Calculated properties

gas-phase addition Mo((CH3)3CN)2Cl2 + SiH4 → Mo((CH3)3CNH)((CH3)3CN)(SiH3)Cl2 | ωB97M-V//ωB97X-D3(BJ) (remark: not checked against measurements) | enthalpic barrier at 298 K from infinitely separated reactants along the singlet reaction path: 121.5 kJ/mol
Mg-doped GaP (F-43m, 3.9×10²⁰ cm⁻³, 1.56% of Ga sites substituted), periodic array of neutral dopants, at the undoped r2SCAN lattice | DFT-r2SCAN (remark: the same calculation in HSE06 missed its lab check) | change in m_opt with SOC relative to without SOC (undoped host, RBA, matched hole density): 7 %
V_Ga near the HfO2/GaN(0001) interface, 6.1 Å into the GaN from interface 1, the Ga face, (0001), of GaN against HfO2, at a site bonded to 4 N | HISS (remark: one site in one model; not converged with the cell's size; an unsure charge correction; the same calculation in HSE06 missed its lab check) | defect transition level (-1/-2) above E_V of GaN: 1.96 eV | defect transition level (-2/-3) above E_V of GaN: 2.13 eV
monoclinic HfO2 [P21/c], F on O's site next to Lu on Hf's site, charge 0, on the O site with 3 Hf at 2.04 to 2.14 Å, atom: Hf with 6 O at 2.03 to 2.22 Å and 1 F at 2.11 Å, 2.1 Å from the defect | PBEsol ΔSCF on r2SCAN geometries (remark: such values missed their lab check, which had only other elements; the frozen core may make Hf's shifts 10 to 20% too large) | Hf 4f XPS chemical shift relative to the defect-free host: 0.27 eV